ordered Mg0.75Zn0.25Te (110) surface (space group P-43m), atoms: as cut, against: water by band alignment in G0W0 (on r2SCAN's bands) (remark: from the mean of two faces 0.4 eV apart) → EA (G0W0) 2.77 eV, G0W0 driving force for photocatalytic hydrogen evolution at pH 7 1.26 eV, G0W0 driving force for oxygen evolution at pH 7 1.00 eV, G0W0 limiting driving force for water splitting at pH 7 1.00 eV